Simulation summary

At the r2SCAN level, a Ga atom (bonded to 4 O; 3.74 Å from the defect) at an O vacancy (charge 0; the missing O was bonded to 3 In; nearest metals In at 1.7 Å, In at 2.0 Å, In at 2.3 Å, Ga at 3.0 Å and Ga at 3.5 Å) in amorphous In-Ga-Zn oxide (In:Ga:Zn = 3:2:1) (remark: such values missed their lab check; a learned potential made the glass) shows a quadrupole coupling C_Q of ⁷¹Ga of -16.7 MHz and a field-gradient asymmetry η of 0.89.
At the HSE06 on r2SCAN geometries level, a Ga atom (bonded to 4 O; 3.50 Å from the defect) at interstitial H (charge -1; as H on metal; nearest metals Ga at 1.6 Å, Ga at 3.3 Å, Ga at 3.4 Å, Ga at 3.5 Å and Ga at 3.5 Å) in amorphous oxide of Ga and Zn in the atomic ratio 2:1 (remark: such values missed their lab check; a learned potential made the glass; usually not the lowest form at this charge) shows a quadrupole coupling C_Q of ⁷¹Ga of 13.5 MHz.
At the r2SCAN level, a Ga atom (bonded to 5 O; 2.55 Å from the defect) at an O vacancy holding two H (charge +2; as one H on metal and a hydroxyl; the missing O was bonded to 3 Ga; nearest metals Ga at 2.0 Å, Ga at 2.1 Å, Ga at 2.3 Å, Ga at 2.8 Å and Ga at 3.1 Å) in amorphous oxide of In and Ga in the atomic ratio 1:2 (remark: such values missed their lab check; a learned potential made the glass) shows a quadrupole coupling C_Q of ⁷¹Ga of 8.8 MHz and a field-gradient asymmetry η of 0.35.
At the HSE06 on r2SCAN geometries level, a Ga atom (bonded to 4 O; 3.98 Å from the defect) at an O vacancy holding one H (charge -1; as H on metal; the missing O was bonded to 2 Ga and 2 Zn; nearest metals Zn at 1.8 Å, Zn at 2.2 Å, Ga at 2.7 Å, Ga at 3.1 Å and Ga at 3.4 Å) in a-In–Ga–Zn–O with cation ratio In:Ga:Zn = 1:3:6 (remark: such values missed their lab check; a learned potential made the glass; it may ionize in a larger cell; metals trap two of the electrons, and in HSE06 such forms are almost never as stable as charge +1) shows a quadrupole coupling C_Q of ⁷¹Ga of 17.8 MHz.
At the LAK on r2SCAN geometries level, a Ga atom (bonded to 5 O at 1.85 to 2.10 Å) in amorphous In-Ga-Zn oxide (In:Ga:Zn = 1:2:1) (defect-free, quenched sample 7) (remark: such values missed their lab check; a learned potential made the glass) shows a quadrupole coupling C_Q of ⁷¹Ga of -11.4 MHz.
At the r2SCAN level, a Ga atom (bonded to 4 O; to 5 O without the defect; 2.56 Å from the defect) at an O vacancy (charge +2; the missing O was bonded to 3 In and 1 Ga; nearest metals In at 2.4 Å, In at 2.4 Å, In at 2.5 Å, Ga at 2.6 Å and Ga at 2.6 Å) in a-In–Ga–Zn–O with cation ratio In:Ga:Zn = 2:3:1 (remark: such values missed their lab check; a learned potential made the glass; includes a lasting rearrangement of the glass) shows a quadrupole coupling C_Q of ⁷¹Ga of 10.4 MHz and a field-gradient asymmetry η of 0.88.
At the HSE06 on r2SCAN geometries level, a Ga atom (bonded to 4 O; 3.00 Å from the defect) at interstitial H (charge -1; as H on metal; nearest metals Zn at 1.6 Å, Ga at 2.2 Å, Ga at 2.6 Å, Ga at 3.0 Å and Zn at 3.1 Å) in a-In–Ga–Zn–O with cation ratio In:Ga:Zn = 1:1:4 (remark: such values missed their lab check; a learned potential made the glass; usually not the lowest form at this charge; includes a lasting rearrangement of the glass) shows a quadrupole coupling C_Q of ⁷¹Ga of -22.1 MHz.
According to HSE06 on r2SCAN geometries, a Ga atom (bonded to 4 O; 3.28 Å from the defect) at interstitial H (charge -1; as H on metal; nearest metals Ga at 1.7 Å, In at 1.8 Å, Ga at 2.7 Å, In at 3.1 Å and Ga at 3.3 Å) in amorphous oxide of In and Ga in the atomic ratio 1:1 (remark: such values missed their lab check; a learned potential made the glass; usually not the lowest form at this charge; includes a lasting rearrangement of the glass) has a quadrupole coupling C_Q of ⁷¹Ga of -14.3 MHz.
At the r2SCAN level, a Ga atom (bonded to 4 O; 2.79 Å from the defect) at interstitial H (charge -1; as H on metal; nearest metals In at 1.8 Å, In at 1.9 Å, Ga at 2.8 Å, In at 3.1 Å and In at 3.4 Å) in amorphous oxide of In and Ga in the atomic ratio 3:1 (remark: such values missed their lab check; a learned potential made the glass; usually not the lowest form at this charge) shows a quadrupole coupling C_Q of ⁷¹Ga of 18.7 MHz and a field-gradient asymmetry η of 0.26.
According to LAK on r2SCAN geometries, a Ga atom (bonded to 4 O at 1.85 to 1.89 Å) in Ga2O3 in the amorphous phase (quenched structure 6, no defects) (remark: such values missed their lab check; a learned potential made the glass) has a quadrupole coupling C_Q of ⁷¹Ga of 18.6 MHz.
At the LAK on r2SCAN geometries level, a Ga atom (bonded to 4 O; 3.96 Å from the defect) at interstitial H (charge +1; as a hydroxyl; nearest metals Zn at 2.2 Å, Zn at 2.4 Å, In at 2.6 Å, Zn at 2.6 Å and Ga at 2.9 Å) in amorphous In-Ga-Zn oxide (In:Ga:Zn = 1:3:2) (remark: such values missed their lab check; a learned potential made the glass) shows a quadrupole coupling C_Q of ⁷¹Ga of -15.4 MHz.
According to r2SCAN, a Ga atom (bonded to 4 O; 2.72 Å from the defect) at interstitial H (charge -1; as a hydroxyl; nearest metals Zn at 2.5 Å, Zn at 2.6 Å, Ga at 2.7 Å, Zn at 2.7 Å and Ga at 2.7 Å) in amorphous oxide of Ga and Zn in the atomic ratio 1:2 (remark: such values missed their lab check; a learned potential made the glass; metals trap two of the electrons, and in HSE06 such forms are almost never as stable as charge +1; includes a lasting rearrangement of the glass) has a quadrupole coupling C_Q of ⁷¹Ga of 18.9 MHz and a field-gradient asymmetry η of 0.79.
According to LAK on r2SCAN geometries, a Ga atom (bonded to 5 O; 3.33 Å from the defect) at an O vacancy (charge +2; the missing O was bonded to 1 In and 2 Ga; nearest metals Ga at 2.2 Å, Ga at 2.4 Å, Ga at 2.8 Å, Ga at 2.8 Å and In at 2.9 Å) in amorphous oxide of In and Ga in the atomic ratio 1:5 (remark: such values missed their lab check; a learned potential made the glass) has a quadrupole coupling C_Q of ⁷¹Ga of -22.4 MHz.
According to LAK on r2SCAN geometries, a Ga atom (bonded to 4 O at 1.83 to 1.89 Å) in amorphous oxide of Ga and Zn in the atomic ratio 1:5 (quenched structure 4, no defects) (remark: such values missed their lab check; a learned potential made the glass) has a quadrupole coupling C_Q of ⁷¹Ga of 15.1 MHz.
According to LAK on r2SCAN geometries, a Ga atom (bonded to 5 O; 3.79 Å from the defect) at two interstitial H from a split H2 (charge 0; as one H on metal and a hydroxyl; the metals nearest to either H are Zn at 1.6 Å, Ga at 2.4 Å, Zn at 2.5 Å, Ga at 2.6 Å and Zn at 2.7 Å) in InGaZnO4 (amorphous, low density, 5.53 g/cm³) (remark: such values missed their lab check; a learned potential made the glass) has a quadrupole coupling C_Q of ⁷¹Ga of 21.4 MHz.
At the r2SCAN level, a Ga atom (bonded to 4 O; 3.43 Å from the defect) at interstitial H (charge -1; as a hydroxyl; nearest metals Zn at 2.2 Å, Zn at 2.3 Å, Zn at 2.4 Å, Zn at 2.5 Å and Zn at 2.8 Å) in amorphous Ga-Zn oxide (Ga:Zn = 1:1) (remark: such values missed their lab check; a learned potential made the glass; metals trap two of the electrons; includes a lasting rearrangement of the glass) shows a quadrupole coupling C_Q of ⁷¹Ga of 19.9 MHz and a field-gradient asymmetry η of 0.57.